First-principles data

Q: What does HSE06 give for the monoclinic AgVF6 (100) surface in C2/m (film thickness 11.8 Å) (remark: doubtful: it includes the strain energy of another functional's geometry)?
A: The surface energy is 0.04 J/m2.

Q: What does r2SCAN+D3(BJ) give for Mg2CdZn2Se5 in Imm2 (remark: doubtful: it includes the strain energy of another functional's geometry)?
A: The formation energy is -1.05 eV/atom.